PBEsol run on Si: the Si(001) surface with 2 Ge, 1 Sb and 1 Si added, structure 1355fe finished: energy relative to the initial configuration = 0.24 eV